Simulation summary

Within r2SCAN+rVV10, the (10-14) surface of Sr2NF (R-3m) (remark: about 0.6 eV more on a face of like energy) is found to have an IE (semilocal DFT) of 2.64 eV and an E_vac − E_CBM (semilocal DFT) of 0.71 eV.
A (001)-oriented surface of alpha-lanthanum metaborate was studied in r2SCAN, where its IE (semilocal DFT) equals 6.88 eV and its E_vac − E_CBM (semilocal DFT) equals 1.45 eV.
Within r2SCAN+rVV10, a (110)-oriented surface of LiCd2AlTe4 (I-42m) (remark: about 0.4 eV less on a face of like energy) is found to have an IE (semilocal DFT) of 5.82 eV and an E_vac − E_CBM (semilocal DFT) of 3.73 eV.
A (001)-oriented surface of CsCuTe (P4/nmm) was studied in r2SCAN+rVV10, where its IE (semilocal DFT) equals 1.21 eV and its E_vac − E_CBM (semilocal DFT) equals 0.81 eV.
Within r2SCAN, a (01-11)-oriented surface of actinium sesquioxide (P-3m1) is found to have an IE (semilocal DFT) of 4.89 eV and an E_vac − E_CBM (semilocal DFT) of 0.81 eV.
Within r2SCAN+rVV10, the (100) surface of Ge2SiO6 (C2/m) (against: GaAs) is found to have an IE (semilocal DFT) of 8.86 eV and an E_vac − E_CBM (semilocal DFT) of 4.73 eV.
A (100)-oriented surface of CsRbS (Pnma) was studied in r2SCAN+rVV10, where its IE (semilocal DFT) equals 2.61 eV and its E_vac − E_CBM (semilocal DFT) equals -0.18 eV.
The (001) surface of KMgAs (P4/nmm) was studied in r2SCAN+rVV10, where its IE (semilocal DFT) equals 2.14 eV and its E_vac − E_CBM (semilocal DFT) equals 0.33 eV.
Within r2SCAN+rVV10, a (001)-oriented surface of niobium oxide phosphate (P4/n) is found to have an IE (semilocal DFT) of 9.36 eV and an E_vac − E_CBM (semilocal DFT) of 5.59 eV.
Within r2SCAN+rVV10, a (110)-oriented surface of half-Heusler LiMgSb (F-43m) is found to have an IE (semilocal DFT) of 4.61 eV and an E_vac − E_CBM (semilocal DFT) of 3.14 eV.
Within r2SCAN+rVV10, a (111)-oriented surface of Cs2TlAlF6 (Fm-3m) is found to have an IE (semilocal DFT) of 5.87 eV and an E_vac − E_CBM (semilocal DFT) of -0.12 eV.
Within r2SCAN, a (001)-oriented surface of double perovskite Ca2GaTaO6 (against: GaN) (remark: from the mean of two faces 2.0 eV apart; about 1.8 eV more on a face of like energy) is found to have an IE (semilocal DFT) of 5.96 eV and an E_vac − E_CBM (semilocal DFT) of 1.00 eV.
A (111)-oriented surface of Li2FeO4 (Fd-3m) was studied in r2SCAN+rVV10 (remark: a learned potential puts a cut that couldn't be used 0.43 J/m² lower), where its IE (semilocal DFT) equals 4.72 eV and its E_vac − E_CBM (semilocal DFT) equals 3.65 eV.
A (01-12)-oriented surface of delafossite copper(I) gallium oxide (R-3m) was studied in r2SCAN+rVV10, where its IE (semilocal DFT) equals 5.11 eV and its E_vac − E_CBM (semilocal DFT) equals 3.79 eV.
Within r2SCAN+rVV10, a (001)-oriented surface of K2AgNbS4 (Fddd) (against: InP) (remark: about 0.7 eV less on a face of like energy) is found to have an IE (semilocal DFT) of 5.14 eV and an E_vac − E_CBM (semilocal DFT) of 2.74 eV.
A (02-21)-oriented surface of LaAc3O6 (P-3m1) was studied in r2SCAN, where its IE (semilocal DFT) equals 4.87 eV and its E_vac − E_CBM (semilocal DFT) equals 0.80 eV.
The (22-1) surface of PbBiGaHf2Ti3O16 (P-1) was studied in r2SCAN+rVV10, where its IE (semilocal DFT) equals 7.66 eV and its E_vac − E_CBM (semilocal DFT) equals 5.54 eV.
Within r2SCAN, the (100) surface of Ba2ZnO2Cl2 (Cmce) is found to have an IE (semilocal DFT) of 5.56 eV and an E_vac − E_CBM (semilocal DFT) of 2.00 eV.
The (010) surface of LiZnSnSbO6 (Pnn2) (atoms: as cut) was studied in r2SCAN+rVV10, where its IE (semilocal DFT) equals 8.96 eV and its E_vac − E_CBM (semilocal DFT) equals 6.22 eV.
A (120)-oriented surface of Rb5Na2Ag8V5O20 (I-4) (atoms: as cut) was studied in r2SCAN+rVV10, where its IE (semilocal DFT) equals 5.88 eV and its E_vac − E_CBM (semilocal DFT) equals 3.98 eV.
A (001)-oriented surface of Li2BaBi4O12 (C2/m) was studied in r2SCAN+rVV10, where its IE (semilocal DFT) equals 7.39 eV and its E_vac − E_CBM (semilocal DFT) equals 5.71 eV.
The (0001) surface of Ni2GeTc2TeO14 (P-31c) was studied in r2SCAN+U+rVV10, where its IE (semilocal DFT) equals 9.04 eV and its E_vac − E_CBM (semilocal DFT) equals 5.69 eV.
A (010)-oriented surface of BiSc2SbO8 (Imm2) was studied in r2SCAN+rVV10 (remark: about 0.5 eV more on a face of like energy), where its IE (semilocal DFT) equals 7.72 eV and its E_vac − E_CBM (semilocal DFT) equals 6.91 eV.
Within r2SCAN+rVV10, a (100)-oriented surface of LiBiTiO4 (P2/c) (against: CdTe) is found to have an IE (semilocal DFT) of 4.92 eV and an E_vac − E_CBM (semilocal DFT) of 2.18 eV.
Within r2SCAN+rVV10, a (010)-oriented surface of HgF2·H2O (Pcca) is found to have an IE (semilocal DFT) of 8.82 eV and an E_vac − E_CBM (semilocal DFT) of 7.37 eV.
Within r2SCAN+rVV10, a (100)-oriented surface of GaOF (Pmmn) (atoms: as cut) is found to have an IE (semilocal DFT) of 6.18 eV and an E_vac − E_CBM (semilocal DFT) of 2.28 eV.
Within r2SCAN, a (110)-oriented surface of pyrochlore scandium pyrosilicate (Fd-3m) (against: GaAs) is found to have an IE (semilocal DFT) of 6.79 eV and an E_vac − E_CBM (semilocal DFT) of 2.47 eV.
Within r2SCAN, a (010)-oriented surface of NdY2Ta3O12 (C2/c) (against: SiC) (remark: 4f levels left out) is found to have an IE (semilocal DFT) of 7.69 eV and an E_vac − E_CBM (semilocal DFT) of 3.08 eV.
The (110) surface of Cs2MgGeTe2Se2 (P-421m) was studied in r2SCAN, where its IE (semilocal DFT) equals 3.27 eV and its E_vac − E_CBM (semilocal DFT) equals 1.54 eV.
Within r2SCAN+rVV10, the (001) surface of CrSn2O4(PO4)2 (P21/c) is found to have an IE (semilocal DFT) of 9.16 eV and an E_vac − E_CBM (semilocal DFT) of 6.73 eV.
The (101) surface of Si2Se3S (C2) was studied in r2SCAN+rVV10 (remark: about 0.7 eV less on a face of like energy), where its IE (semilocal DFT) equals 7.01 eV and its E_vac − E_CBM (semilocal DFT) equals 4.22 eV.
Within r2SCAN+rVV10, a (001)-oriented surface of holmium oxide telluride (I4/mmm) (against: TiO2) (remark: 4f levels left out) is found to have an IE (semilocal DFT) of 6.22 eV and an E_vac − E_CBM (semilocal DFT) of 4.87 eV.